formula, space group, case, method, remark, κph ∥ c at 300 K [W m-1 K-1]
Al2B3N5, R3m, -0.75% biaxial strain in the (0001) plane, r²SCAN, doubtful, 47.60
GeSi2, I41/amd, at 0.5 GPa, PBEsol, doubtful: two programs disagree under PBEsol, 44.83
InAlAsBi, P-4m2, -, r²SCAN, doubtful: two programs disagree under PBEsol, 3.497
HfZrS4, P-3m1, 1 + 1 superlattice, r²SCAN+D3(BJ), doubtful: two programs disagree under rev-vdW-DF2, 1.493
CaCdC2N4, R-3m, 1 + 1 superlattice, r²SCAN, -, 5.359
LaAlCO, P63mc, -, PBEsol, doubtful: two programs disagree under PBEsol, 11.69
Al3P2Sb, P-4m2, -, PBEsol, doubtful, 9.436
MgBe2Zn2S5, R3m, -, r²SCAN, doubtful, 7.436